First-principles data

At the r2SCAN level, AgCrTeO6 (space group Cc, no. 9) (T/K = 600) shows a frequency below which heat is carried in 100 nm grains (50%) of 71 cm-1 and a frequency below which heat is carried in 100 nm grains (90%) of 200 cm-1. According to r2SCAN + SOC, n-type carriers in gamma-PbGe4O9 has a highest power factor over relaxation time (300 K) of 9.6 ×10¹⁰ W/(m K² s), a highest power factor over relaxation time (600 K) of 19 ×10¹⁰ W/(m K² s) and a highest power factor over relaxation time (900 K) of 22 ×10¹⁰ W/(m K² s). According to HSE06 + SOC, electrons in C2H6KN4O4P (space group Fdd2) (remark: The electrons are so heavy that they may hop rather than move in bands, which the calculation assumes) has a Seebeck coefficient at 600 K (doping 1e+18 per cm³) of -830 μV/K, a Seebeck coefficient at 600 K (doping 1e+19 per cm³) of -632 μV/K, a Seebeck coefficient at 600 K (doping 1e+20 per cm³) of -434 μV/K and a Seebeck coefficient at 600 K (doping 1e+21 per cm³) of -234 μV/K. According to r2SCAN, Cu2ZnGeTeS3 (space group Cm, no. 8) has an electron Frohlich coupling of 0.163, an electron polaron binding of 5.4 meV, an electron polaron mass of 0.14 m_e, a hole Frohlich coupling of 0.340, a hole polaron binding of 11 meV and a mean longitudinal polar phonon of 33 meV. According to r2SCAN + SOC, n-type carriers in ThGeO4 (space group I4_1/a, no. 88) has a Seebeck coefficient at 300 K (doping 1e+18 per cm³) of -441 μV/K, a Seebeck coefficient at 300 K (doping 1e+19 per cm³) of -248 μV/K, a Seebeck coefficient at 300 K (doping 1e+20 per cm³) of -93 μV/K and a Seebeck coefficient at 300 K (doping 1e+21 per cm³) of -79 μV/K. According to r2SCAN, BaSn2O3 (space group Imma) (remark: has imaginary modes) has a most imaginary phonon frequency of -93 cm-1, a highest phonon frequency of 677 cm-1 and a highest longitudinal phonon frequency at gamma of 677 cm-1. At the HSE06 + SOC level, n-type carriers in ordered SnSe1.5S0.5 (space group P-1, no. 2) shows a Seebeck coefficient at 300 K (doping 1e+18 per cm³) of -460 μV/K, a Seebeck coefficient at 300 K (doping 1e+19 per cm³) of -267 μV/K, a Seebeck coefficient at 300 K (doping 1e+20 per cm³) of -104 μV/K and a Seebeck coefficient at 300 K (doping 1e+21 per cm³) of -21 μV/K. According to r2SCAN, Na2Sb2(C2O4)F6 (space group C2/c, no. 15) (remark: without LO-TO splitting) has a highest zone-center phonon of 1611 cm⁻¹. According to r2SCAN+rVV10 and r2SCAN, PbBrCl (space group Pnma, no. 62) has a hole Frohlich coupling of 5.72 and a mean longitudinal polar phonon of 19 meV. According to r2SCAN+rVV10, RbGaSbH (space group P3m1, no. 156) (T/K = 300) has a cubic forces at classical thermal displacements percent of harmonic of 22, a four phonon percent of heat carrying phonons scattering of 17 and a tunnelling percent of conductivity of 2. At the HSE06 + SOC level, Ca4Sb2Te (space group I-42d, no. 122) shows a undoped conductivity over relaxation time (a, 900 K) of 0.00040 ×10¹⁸ per Ω m s and a undoped conductivity over relaxation time (c, 900 K) of 0.00034 ×10¹⁸ per Ω m s. According to r2SCAN, HoCu4Ag (space group F-43m, no. 216) has a superconducting temperature at other mu star without 4f moments (0.10) of 0.14 K and a superconducting temperature at other mu star without 4f moments (0.16) of 0.00 K. According to r2SCAN, NaAlMo2O8 (space group C2/c) has a highest polar longitudinal frequency of 1012 cm-1. According to r2SCAN, MoO3 (space group Pc) (remark: signs depend on the cell's orientation) has a piezoelectric stress coefficient (e31) of 1.94 C/m², a piezoelectric stress coefficient (e32) of 0.72 C/m², a piezoelectric stress coefficient (e33) of -4.26 C/m² and a piezoelectric stress coefficient (e35) of -0.29 C/m². According to HSE06 + SOC, BaGa2H2 (space group P-3m1, no. 164) has a undoped conductivity over relaxation time (300 K) of 17 ×10¹⁸ per Ω m s, a undoped conductivity over relaxation time (600 K) of 20 ×10¹⁸ per Ω m s and a undoped conductivity over relaxation time (900 K) of 24 ×10¹⁸ per Ω m s. At the r2SCAN level, PrMn2Si2 (space group I4/mmm, no. 139) shows a rms displacement at 298 K (Pr, c) of 0.075 Å, a rms displacement at 298 K (Pr, perpendicular to c) of 0.070 Å, a rms displacement at 298 K (Mn, c) of 0.076 Å, a rms displacement at 298 K (Mn, perpendicular to c) of 0.080 Å, a rms displacement at 298 K (Si, c) of 0.079 Å and a rms displacement at 298 K (Si, perpendicular to c) of 0.076 Å.